First-principles data

* rutile SnO2 (P42/mnm), (110) surface, 6.7 Å film: HSE06@PBE electron affinity χ 6.49 eV; vs measured: SnO2 (P42/mnm): electron affinity = 4.8 eV
* orthorhombic O$_{4}$SiSn (100) (Pmn2$_{1}$), thickness t = 7.5 Å: HSE06+D3(BJ) (remark: doubtful: the cell's symmetry or starting geometry may have kept it from a lower structure) calculated minimum direct band gap 1.940 eV